{"compound": "TiSi2 deposited by thermal ALD (Ti(C6H6)2 pulse, then SiHCl3 pulse, then H2 pulse) on Si/Ti-terminated C54-TiSi2(131) (axes a < b < c)", "system": "doses: 10 Pa for 2 s then 100 Pa for 10 s then 100 Pa for 10 s, with 5 s purges", "method": "a mean-field microkinetic model on rev-vdW-DF2 (worse than guessing on published processes)", "remark": "this model missed its lab check; the model has no sink for the precursor's carbon, so any that stays limits growth; no sign that the precursor is stable; some by-products' volatility is assumed; whether it grows is reversed if a metal atom can join or leave the film with one halogen; rests on which adsorbates are assumed to crowd each other; the precursor may go on decomposing, so the real window may end far lower; the film may be impure; by-products leave only because the model's crowding weakens their binding", "ALD process window, max. temperature (50–400 °C scanned) [°C]": 400}
{"compound": "Cu(111) substrate under thermal ALD cycles of [Cu(Me-amd)]2 followed by HCOOH", "system": "doses: 10 Pa for 2 s then 100 Pa for 10 s, with 5 s purges, Me-amd: N,N'-dimethylacetamidinate", "method": "a mean-field microkinetic model on r2SCAN+rVV10//rev-vdW-DF2 (worse than guessing on published processes)", "remark": "this model missed its lab check; the precursor already loosens a ligand as it lands; the model has no sink for the precursor's carbon, so any that stays limits growth; no sign that the precursor is stable", "ALD process window, max. temperature (50–400 °C scanned) [°C]": 75}
{"compound": "thermal atomic layer deposition of W on W(110) using W(CH3)6, O2 and H2, pulsed in that order", "system": "doses: 10 Pa for 2 s then 100 Pa for 10 s then 100 Pa for 10 s, with 5 s purges", "method": "a mean-field microkinetic model on rev-vdW-DF2 (worse than guessing on published processes)", "remark": "this model missed its lab check; the model has no sink for the precursor's carbon, so any that stays limits growth; no sign that the precursor is stable; saturation is unsure, as dense layers rebuild the surface; rests on which adsorbates are assumed to crowd each other; the precursor may go on decomposing, so the real window may end far lower; the film may be impure", "ALD process window, max. temperature (50–400 °C scanned) [°C]": 400}
{"compound": "MoCl4/SiH4/H2 thermal ALD of MoSi2 on Mo/Si-terminated tetragonal MoSi2(110)", "system": "doses: 10 Pa for 2 s then 100 Pa for 10 s then 100 Pa for 10 s, with 5 s purges", "method": "a mean-field microkinetic model on r2SCAN+rVV10//rev-vdW-DF2 (worse than guessing on published processes)", "remark": "this model missed its lab check; a dose's limit may be the assumed depth at some temperatures; near this end, the outcome rests on a by-product's vapour pressure, which is very unsure", "ALD process window, max. temperature (50–400 °C scanned) [°C]": 400}
{"compound": "thermal NiCl2·TMEDA/SiH2Cl2 ALD process for NiSi on the Ni,Si-terminated (010) face of NiSi, with lattice axes chosen so that b < a < c", "system": "doses: 10 Pa for 2 s then 100 Pa for 10 s, with 5 s purges, tmeda: tetramethylethylenediamine", "method": "a mean-field microkinetic model on optB88-vdW//rev-vdW-DF2 (worse than guessing on published processes)", "remark": "this model missed its lab check; growth from the precursor alone may be false; the model has no sink for the precursor's carbon, so any that stays limits growth; no sign that the precursor is stable; some by-products' volatility is assumed; saturation is unsure, as dense layers rebuild the surface; a dose's limit may be the assumed depth at some temperatures; near this end, the deposit may be partly another silicide or the metal", "ALD process window, max. temperature (50–400 °C scanned) [°C]": 250}
{"compound": "thermal ALD of Pt on Pt(111) from Pt(CH3)2(CO)2, then O2", "system": "doses: 10 Pa for 2 s then 100 Pa for 10 s, with 5 s purges", "method": "a mean-field microkinetic model on optB88-vdW//rev-vdW-DF2 (worse than guessing on published processes)", "remark": "this model missed its lab check; the model has no sink for the precursor's carbon, so any that stays limits growth; no sign that the precursor is stable; saturation is unsure, as dense layers rebuild the surface", "ALD process window, max. temperature (50–400 °C scanned) [°C]": 400}
{"compound": "thermal Co(EtCp)2/O2 process depositing Co on Co(0001)", "system": "doses: 10 Pa for 2 s then 100 Pa for 10 s, with 5 s purges", "method": "a mean-field microkinetic model on r2SCAN+rVV10//rev-vdW-DF2 (worse than guessing on published processes)", "remark": "this model missed its lab check; the growth of metal is probably false, as such processes give oxides; the model has no sink for the precursor's carbon, so any that stays limits growth; no sign that the precursor is stable; saturation is unsure, as dense layers rebuild the surface", "ALD process window, max. temperature (50–400 °C scanned) [°C]": 400}
{"compound": "thermal ALD of Ru on Ru(10-11) from Ru(cymene)(chd), then NH3", "system": "doses: 10 Pa for 2 s then 100 Pa for 10 s, with 5 s purges, chd: 1,3-cyclohexadiene, cymene: p-cymene", "method": "a mean-field microkinetic model on rev-vdW-DF2 (worse than guessing on published processes)", "remark": "this model missed its lab check; the model has no sink for the precursor's carbon, so any that stays limits growth; no sign that the precursor is stable; the precursor may go on decomposing, so the real window may end far lower; the film may be impure", "ALD process window, max. temperature (50–400 °C scanned) [°C]": 400}